First-principles data

compound, symmetry, method, remark, result
orthorhombic TiOF, "Pmn21, orthorhombic", r2SCAN meta-GGA, -, largest atomic magnetic moment 0.67 μ_B; μ0M 0.34 T; energy advantage of parallel spin alignment over the best alternative arrangement 1 meV per magnetic atom
Mn3GeH, Pm-3m, r2SCAN meta-GGA, -, largest atomic magnetic moment 2.96 μ_B; μ0M 0.00 T; magnitude of the spin polarization at the Fermi level 0.0 %; energy advantage of parallel spin alignment over the best alternative arrangement -71 meV per magnetic atom
cubic Na4Te3, "I-43d, cubic", r2SCAN+rVV10, -, largest atomic magnetic moment 0.46 μ_B; μ0M 0.12 T; magnitude of the spin polarization at the Fermi level 80 %; energy advantage of parallel spin alignment over the best alternative arrangement 14 meV per magnetic atom
monoclinic CaMnZnP2, "P21/m, monoclinic", r2SCAN meta-GGA, -, largest atomic magnetic moment 3.84 μ_B; μ0M 0.00 T; energy advantage of parallel spin alignment over the best alternative arrangement -307 meV per magnetic atom
cubic LiGdIrH6, "F-43m, cubic", r2SCAN meta-GGA, the magnetic order is undecided, largest atomic magnetic moment 6.88 μ_B; μ0M 0.00 T; magnitude of the spin polarization at the Fermi level 0.0 %; energy advantage of parallel spin alignment over the best alternative arrangement -4 meV per magnetic atom
Hf6Co8Be15, Fm-3m, r2SCAN meta-GGA, the magnetic order is undecided, largest atomic magnetic moment 0.81 μ_B; μ0M 0.00 T; magnitude of the spin polarization at the Fermi level 0.0 %; energy advantage of parallel spin alignment over the best alternative arrangement -3 meV per magnetic atom
rhombohedral MnGe3Se4, "R3m, rhombohedral", r2SCAN+rVV10, -, largest atomic magnetic moment 4.43 μ_B; μ0M 0.00 T; energy advantage of parallel spin alignment over the best alternative arrangement -64.1 meV per magnetic atom
cubic Ti3Pt, "Pm-3n, cubic", r2SCAN meta-GGA, -, largest atomic magnetic moment 0.43 μ_B; magnitude of the spin polarization at the Fermi level 3 %